Calculated properties

Compound & Method & Remark & log10 of the forward rate constant in s⁻¹ at 200 °C & log10 of the forward rate constant in s⁻¹ at 300 °C & log10 of the forward rate constant in s⁻¹ at 400 °C & 300 °C reverse rate constant per site at unit coverages, log10(k/s⁻¹) \\
\hline
CH$_{3}$C(CH)C(CH$_{2}$)CH$_{3}$* → CH$_{3}$C(C)C(CH$_{2}$)CH$_{3}$* + H* on Ru/Si-terminated RuSi(110) with the CsCl structure & harmonic transition-state theory on RPBE//rev-vdW-DF2 & - & 8.5 & 9.6 & 10.3 & 10.3 \\
CCHCHCCHC(a) → CCHCHC(a) + CHC(a) on the rhodium (111) surface & harmonic transition-state theory on r2SCAN+rVV10//rev-vdW-DF2 & the same calculation in rev-vdW-DF2 missed its lab check on barriers; the slab's lower magnetic state isn't used & -1.3 & 1.4 & 3.2 & 1.8 \\